Simulation summary

ThOs2 [Fd-3m], (311) surface by PBE -> surface energy 2.00 J/m^2
InAsO4 (indium orthoarsenate) [I41/a], (001) surface by r²SCAN+rVV10 -> surface energy 0.88 J/m^2
SrTi6Rh4 [P4/nmm] by r²SCAN -> mass density 6.60 g/cm³, formation energy with respect to competing phases 53 meV/atom, atomisation energy per atom 5.30 eV per atom, DOS(EF) 0.81 per eV per atom
LaMg2Si2 [P4/mmm] by r²SCAN -> magnetic moment 0.00 μB/atom